Within r2SCAN+rVV10, an MFM capacitor at V = 0 (film: Pca21 Hf₀.₅Zr₀.₅O₂ (001), both electrodes: TiN (111) with Ti termination) (ordered alloy, 8 cation layers thick, TiN (NaCl structure) strained to the film's in-plane lattice, single-domain state, abrupt interfaces, polarization zero at cubic fluorite) (remark: this method missed its lab check; includes any change in the interface's bonding) is found to have a change in electron barrier height on polarisation reversal (pointing away from the electrode minus towards it) of 0.54 eV and a screening length λ_eff of 0.050 Å.
(001)-oriented polar orthorhombic Hf₀.₅Zr₀.₅O₂ (space group Pca2_1) between short-circuited (110)-oriented molybdenum electrodes (8 cation planes thick, ordered alloy, bcc Mo strained to fit the film, abrupt single-domain model, polarization counted from cubic fluorite, with Nb in place of all the outermost cations and 1/2 O added for each outermost cation at its top interface, at the bottom electrode) was studied in r2SCAN+rVV10 (remark: this method missed its lab check; includes any change in the interface's bonding), where its change in electron barrier height on polarisation reversal (pointing away from the electrode minus towards it) equals 0.12 eV and its screening length λ_eff equals 0.010 Å.
Within LDA on r2SCAN+rVV10 geometries, (001)-oriented polar orthorhombic Hf₀.₅Zr₀.₅O₂ (space group Pca2_1) between short-circuited (110)-oriented tungsten electrodes (8 cation planes thick, ordered alloy, bcc W strained to fit the film, single domain, polarization counted from cubic fluorite, with Ge in place of all the outermost cations at its top interface, at the top electrode) (remark: the same calculation in r2SCAN+rVV10 missed its lab check; an interface reacted; includes any change in the interface's bonding) is found to have a change in electron barrier height on polarisation reversal (pointing away from the electrode minus towards it) of 1.21 eV.
Within PBEsol on r2SCAN+rVV10 geometries, a w-Al₀.₆₇Sc₀.₃₃N(0001) capacitor (Mo(110) electrodes, shorted, V = 0) (8 cation planes thick, ordered alloy with zigzag chains of the rarer cation, at +2% biaxial strain, bcc Mo strained to fit the film, abrupt single-domain model) (remark: the same calculation in r2SCAN+rVV10 missed its lab check; the electrode is strained by up to 5.7%; includes any change in the interface's bonding) is found to have a change in electron barrier height on polarisation reversal (pointing away from the electrode minus towards it) of -0.22 eV.